Simulation summary

According to HSE06 hybrid DFT, In2TiBr2I4 (space group C2/m, No. 12) has a mean atomic volume of 37.5 Å³ per atom.
According to r2SCAN meta-GGA, HfSn2O6 (space group P-31m, No. 162) has a C33 of 250.3 GPa, a C44 of 143.9 GPa, a Poisson's ratio (Hill) of 0.279, an isotropic aggregate VP of 6.736 km/s, a transverse acoustic velocity vT in polycrystalline form of 3.729 km/s and a θD^el of 539.4 K.
At the DFT (PBEsol) level, BaRu2BiP (space group I4mm, No. 107) shows a lowest optical-branch frequency at the BZ center (negative for an imaginary mode) of 80.58 cm-1.
According to PBEsol+DMFT, Zr2PtNi (space group Amm2) has a largest local d moment surviving at long times in the paramagnet of 0.026 Bohr magnetons, a largest instantaneous d-electron local moment of 1.046 Bohr magnetons and a m*/m_band of 1.049.